Computed values

1. CuCdAlTe3 (space group Cm): a fit to the RPA's screening (on r2SCAN's bands) inverse range of the screening 1.15 Å⁻¹
2. InZnAgSe₃ (space group Cm): HSE06 theoretical least direct gap 0.92 eV